{"formula": "AlAsO4", "sg": "Cmcm, #63", "xc": "LAK", "remark": "doubtful: it includes the strain energy of another functional's geometry", "E_f [eV per atom]": -2.21, "expt.": "AlAsO4 (P3121): formation enthalpy = -1431.1 kJ/mol (298.15 K)"}
{"formula": "Zr3Lu", "sg": "Pmm2, #25", "xc": "rMS-RPBEl", "E_f [eV per atom]": 0.02}
{"formula": "Ga6P3SbAs2", "sg": "Cm", "xc": "PET-MAD-S 1.6 (machine-learned potential)", "E_f [eV per atom]": -0.40}
{"formula": "ZnHgCdBeS4", "sg": "Pm, #6", "xc": "evGW@r2SCAN", "calculated smallest valence-to-conduction band gap at the same k-point [eV]": 2.763}
{"formula": "Mg2CaH6", "sg": "P4/mmm, #123", "xc": "EV93", "mean high-frequency relative permittivity": 3.404, "long-wavelength index of refraction (isotropic average)": 1.845, "optical birefringence (extraordinary minus ordinary)": -0.117}
{"formula": "Cd4Hg2TeSSe4", "sg": "Cm, #8", "xc": "PET-OMat-S (machine-learned potential)", "E_f [eV per atom]": -0.44}
{"formula": "RbInI2", "sg": "C2/c", "xc": "PET-OMat-S (machine-learned potential)", "Debye temperature from elastic wave velocities [K]": 92.18}
{"formula": "MoPd3Se5", "sg": "R3, #146", "xc": "hybrid DFT (HSE06)", "calculated energy band gap [eV]": 0.00}
{"formula": "Ta2LiNaS4", "sg": "P-3m1, #164", "xc": "DFT (PBEsol)", "softest optical mode frequency at q = 0 (negative if unstable) [1/cm]": 45.39}
{"formula": "La4SnSe3", "sg": "I4/mmm", "case": "-0.8% uniaxial strain along [100]", "xc": "HISS", "calculated energy band gap [eV]": 0.00}
{"formula": "Sn2ZrSc3", "sg": "P-4m2, #115", "xc": "SCAN", "remark": "doubtful: it includes the strain energy of another functional's geometry", "E_f [eV per atom]": -0.63}
{"formula": "ZnCsP", "sg": "P63/mmc, #194", "xc": "DFT (PBEsol)", "remark": "without LO-TO splitting", "maximum zone-center phonon frequency (no LO-TO splitting) [1/cm]": 318}
{"formula": "ZrPdNiGa", "sg": "F-43m", "case": "on the lattice of ZrPdNiSn", "xc": "DFT (r2SCAN)", "DOS near E_F (about ±0.2 eV) [states/eV per atom]": 0.734, "Fermi-surface average of v_F [10⁵ m/s]": 3.735, "maximum spin magnetic moment on a single atom [μB]": 0.000}
{"formula": "CdZnBe2Se4", "sg": "Pm, #6", "xc": "r2SCAN+D3(BJ)-ATM", "atomic volume [Å³/atom]": 20.8}
{"formula": "ZnInAlS4", "sg": "I-4", "case": "on the lattice of ZnGaAlS4", "xc": "HISS", "calculated smallest valence-to-conduction band gap at the same k-point [eV]": 4.043}
{"formula": "Sn5SSe3Te", "sg": "R3m, #160", "xc": "DFT (PBEsol)", "E_f [eV per atom]": -0.42}
{"formula": "Mg2ZnO3", "sg": "Cmc21", "xc": "DFT (r2SCAN)", "energy relative to the composition-weighted average of ZnO and MgO in their P63mc forms [meV/atom]": -4.992}
{"formula": "Pt4Ti3", "sg": "I4/mmm, #139", "xc": "PET-MAD-S 1.6 (machine-learned potential)", "atomic volume [Å³/atom]": 16.0}
{"formula": "LuSc3N4", "sg": "P-43m", "xc": "DFT (PBEsol)", "CBM effective mass [m_0]": 0.79}
{"formula": "CoLaP", "sg": "I41md, #109", "case": "biaxially strained by -0.8% in the (001) plane", "xc": "PET-OMat-S (machine-learned potential)", "elastic strain energy [meV/atom]": 1.074, "average in-plane normal stress (+ tensile, − compressive) [GPa]": -1.156}
{"formula": "KCs2H6N3", "sg": "Cm, #8", "xc": "DFT (r2SCAN)", "remark": "doubtful", "harmonic average of the effective mass of holes over crystal directions [m_0]": 3.609}
{"formula": "Al6WMoTi4", "sg": "C2/m, #12", "xc": "EAM (force field)", "remark": "without LO-TO splitting", "maximum zone-center phonon frequency (no LO-TO splitting) [1/cm]": 291}
{"formula": "B19 MoRh", "sg": "Pmma", "case": "+1.5% shear strain between [100] and [001]", "xc": "PET-MAD-S 1.6 (machine-learned potential)", "elastic strain energy [meV/atom]": 0.983, "stress in shear [GPa]": 1.455}
{"formula": "Sb2O3", "sg": "Fdd2, #43", "xc": "DFT (PBEsol)", "theoretical density [g/cm3]": 4.111, "avg. NN distance r_NN [Å]": 1.968, "unit cell dimension a [Å]": 4.898, "b-axis lattice constant [Å]": 18.85, "lattice constant c [Å]": 10.21, "average of the 3 shortest interatomic distances from the Sb site [Å]": 1.971, "expt.": "Sb2O3 (phase not stated): density = 5.5 g/cm³"}